Calculated properties

PBEsol ΔSCF on r²SCAN+rVV10 geometries gives an N atom (in C6H16NSi; bonded to 2 C and Si, and to Al of the surface) of reacted SiH3(NiPr2) (split into C6H16NSi (on Al and O) and H (on Al)) on clean (0001)-oriented α-Al₂O₃ surface (θ = 0.73 nm⁻²) (remark: not checked against measurements; other products may be lower) a N 1s binding energy shift relative to N bonded to 2 C and Si in gas-phase SiH₃(NiPr₂) of 0.88 eV.